{"compound": "Cs2TcO3F3", "space_group": "No. 160", "method": "DFT-r2SCAN", "ρ_calc [g cm⁻³]": 4.14, "energy above the lowest-energy combination of other phases [meV per atom]": -49, "cohesive energy of the solid [eV atom⁻¹]": 4.42}
{"compound": "Ni16Si7PoO32", "space_group": "P-43m", "method": "B3LYP", "ρ_calc [g cm⁻³]": 5.55, "energy above the lowest-energy combination of other phases [meV per atom]": 44}
{"compound": "PaHfC2", "space_group": "No. 166", "method": "DFT-r2SCAN", "ρ_calc [g cm⁻³]": 12.40, "energy above the lowest-energy combination of other phases [meV per atom]": 46, "cohesive energy of the solid [eV atom⁻¹]": 7.77, "electronic density of states at the Fermi level N(E_F) [per eV per atom]": 0.43}
{"compound": "Tl(OH)F2", "space_group": "R3m", "method": "r²SCAN+rVV10", "ρ_calc [g cm⁻³]": 6.55, "energy above the lowest-energy combination of other phases [meV per atom]": 145, "cohesive energy of the solid [eV atom⁻¹]": 3.31}
{"compound": "Be2B2O5", "space_group": "No. 43", "method": "DFT-r2SCAN", "ρ_calc [g cm⁻³]": 2.74, "energy above the lowest-energy combination of other phases [meV per atom]": 99, "cohesive energy of the solid [eV atom⁻¹]": 6.46}
{"compound": "Ba5Nb3O13", "space_group": "No. 147", "method": "DFT-r2SCAN", "ρ_calc [g cm⁻³]": 4.93, "cohesive energy of the solid [eV atom⁻¹]": 6.22}
{"compound": "NbGeAs", "space_group": "No. 129", "method": "DFT-r2SCAN", "ρ_calc [g cm⁻³]": 7.82, "energy above the lowest-energy combination of other phases [meV per atom]": 22, "cohesive energy of the solid [eV atom⁻¹]": 4.90, "electronic density of states at the Fermi level N(E_F) [per eV per atom]": 0.31}
{"compound": "LiSmSi", "space_group": "No. 129", "method": "r²SCAN+rVV10", "ρ_calc [g cm⁻³]": 4.95, "energy above the lowest-energy combination of other phases [meV per atom]": 26, "electronic density of states at the Fermi level N(E_F) [per eV per atom]": 0.22}
{"compound": "Fe5O6", "space_group": "No. 1", "method": "r²SCAN+U+rVV10", "ρ_calc [g cm⁻³]": 5.38, "energy above the lowest-energy combination of other phases [meV per atom]": 84}
{"compound": "Hf2TiO6", "space_group": "No. 136", "method": "DFT-r2SCAN", "ρ_calc [g cm⁻³]": 7.82, "energy above the lowest-energy combination of other phases [meV per atom]": 50, "cohesive energy of the solid [eV atom⁻¹]": 7.42}
{"compound": "ordered Cs0.5Na0.5Si", "space_group": "No. 142", "method": "r²SCAN+rVV10", "ρ_calc [g cm⁻³]": 2.44, "energy above the lowest-energy combination of other phases [meV per atom]": 56, "cohesive energy of the solid [eV atom⁻¹]": 2.96}
{"compound": "SrAg2Au4", "space_group": "No. 139", "method": "r²SCAN+rVV10", "ρ_calc [g cm⁻³]": 13.01, "energy above the lowest-energy combination of other phases [meV per atom]": 5, "cohesive energy of the solid [eV atom⁻¹]": 3.73, "electronic density of states at the Fermi level N(E_F) [per eV per atom]": 0.34}
{"compound": "Ta2W3Mo2As2", "space_group": "No. 139", "method": "r²SCAN+rVV10", "ρ_calc [g cm⁻³]": 14.17, "energy above the lowest-energy combination of other phases [meV per atom]": 99, "cohesive energy of the solid [eV atom⁻¹]": 6.84, "electronic density of states at the Fermi level N(E_F) [per eV per atom]": 0.35}
{"compound": "Ba2Gd5Sb3Te4", "space_group": "No. 166", "method": "DFT-r2SCAN", "ρ_calc [g cm⁻³]": 6.83, "energy above the lowest-energy combination of other phases [meV per atom]": 39, "cohesive energy of the solid [eV atom⁻¹]": 4.55, "electronic density of states at the Fermi level N(E_F) [per eV per atom]": 0.34}
{"compound": "CuAl5O8", "space_group": "F-43m", "method": "DFT-r2SCAN", "ρ_calc [g cm⁻³]": 4.20, "energy above the lowest-energy combination of other phases [meV per atom]": 115, "cohesive energy of the solid [eV atom⁻¹]": 6.09}
{"compound": "CsCu15Sn16", "space_group": "P-3m1", "method": "r²SCAN+rVV10", "ρ_calc [g cm⁻³]": 7.79, "energy above the lowest-energy combination of other phases [meV per atom]": 35, "cohesive energy of the solid [eV atom⁻¹]": 3.71, "electronic density of states at the Fermi level N(E_F) [per eV per atom]": 0.32}
{"compound": "LiMg2InTe4", "space_group": "I-42m", "method": "r²SCAN+rVV10", "ρ_calc [g cm⁻³]": 4.27, "energy above the lowest-energy combination of other phases [meV per atom]": 3, "cohesive energy of the solid [eV atom⁻¹]": 3.12}
{"compound": "HfTi2O6", "space_group": "I41/amd", "method": "r²SCAN+rVV10", "ρ_calc [g cm⁻³]": 5.60, "energy above the lowest-energy combination of other phases [meV per atom]": 49, "cohesive energy of the solid [eV atom⁻¹]": 7.23}
{"compound": "Ba6SrPdSn8O24", "space_group": "No. 25", "method": "r²SCANh", "ρ_calc [g cm⁻³]": 6.98, "energy above the lowest-energy combination of other phases [meV per atom]": 60}
{"compound": "Y5Ru3", "space_group": "No. 123", "method": "DFT-r2SCAN", "ρ_calc [g cm⁻³]": 6.52, "energy above the lowest-energy combination of other phases [meV per atom]": 7, "cohesive energy of the solid [eV atom⁻¹]": 5.26, "electronic density of states at the Fermi level N(E_F) [per eV per atom]": 0.49}
{"compound": "PrOs2", "space_group": "No. 40", "method": "r²SCAN+rVV10", "ρ_calc [g cm⁻³]": 15.26, "energy above the lowest-energy combination of other phases [meV per atom]": -13, "electronic density of states at the Fermi level N(E_F) [per eV per atom]": 0.78}
{"compound": "Cs2Ge2Se5", "space_group": "No. 215", "measured": "Cs2Ge2Se5 (monoclinic): density = 4.26 g/cm³ (calculated from X-ray cell)", "method": "r²SCAN+rVV10", "ρ_calc [g cm⁻³]": 3.70, "energy above the lowest-energy combination of other phases [meV per atom]": 42, "cohesive energy of the solid [eV atom⁻¹]": 3.38}
{"compound": "CaMgTe2", "space_group": "No. 164", "method": "r²SCAN+rVV10", "ρ_calc [g cm⁻³]": 4.58, "energy above the lowest-energy combination of other phases [meV per atom]": 36, "cohesive energy of the solid [eV atom⁻¹]": 3.69}
{"compound": "Sc2Hf2ZrGe3", "space_group": "No. 63", "method": "DFT-r2SCAN", "ρ_calc [g cm⁻³]": 8.17, "energy above the lowest-energy combination of other phases [meV per atom]": 32, "cohesive energy of the solid [eV atom⁻¹]": 5.59, "electronic density of states at the Fermi level N(E_F) [per eV per atom]": 0.47}
{"compound": "K2ZnSnO3", "space_group": "No. 198", "method": "DFT-r2SCAN", "ρ_calc [g cm⁻³]": 3.51, "energy above the lowest-energy combination of other phases [meV per atom]": 60, "cohesive energy of the solid [eV atom⁻¹]": 3.66}
{"compound": "AuIn7Ga24P32", "space_group": "No. 111", "method": "r²SCANh", "ρ_calc [g cm⁻³]": 4.46, "energy above the lowest-energy combination of other phases [meV per atom]": 57}
{"compound": "Cu2Ni2VW3O16", "space_group": "P1", "method": "DFT-r2SCAN", "ρ_calc [g cm⁻³]": 7.39, "cohesive energy of the solid [eV atom⁻¹]": 5.64, "electronic density of states at the Fermi level N(E_F) [per eV per atom]": 0.175}
{"compound": "Rb2NaSc7Al8F48", "space_group": "R-3m", "method": "DFT-r2SCAN", "ρ_calc [g cm⁻³]": 2.96, "energy above the lowest-energy combination of other phases [meV per atom]": 48, "cohesive energy of the solid [eV atom⁻¹]": 5.46}
{"compound": "Ca3LaAs3", "space_group": "R3c", "method": "r²SCAN+rVV10", "ρ_calc [g cm⁻³]": 4.39, "energy above the lowest-energy combination of other phases [meV per atom]": 5, "cohesive energy of the solid [eV atom⁻¹]": 4.38}
{"compound": "Sc4SnO", "space_group": "C2/c", "method": "DFT-r2SCAN", "ρ_calc [g cm⁻³]": 4.49, "energy above the lowest-energy combination of other phases [meV per atom]": 111, "cohesive energy of the solid [eV atom⁻¹]": 5.00, "electronic density of states at the Fermi level N(E_F) [per eV per atom]": 0.38}
{"compound": "Ru2NbO6", "space_group": "No. 113", "method": "DFT-r2SCAN", "ρ_calc [g cm⁻³]": 6.57, "cohesive energy of the solid [eV atom⁻¹]": 5.79, "electronic density of states at the Fermi level N(E_F) [per eV per atom]": 0.165}
{"compound": "PrPt6B2", "space_group": "P6/mmm", "method": "DFT-r2SCAN", "ρ_calc [g cm⁻³]": 14.85, "energy above the lowest-energy combination of other phases [meV per atom]": 53, "electronic density of states at the Fermi level N(E_F) [per eV per atom]": 0.38}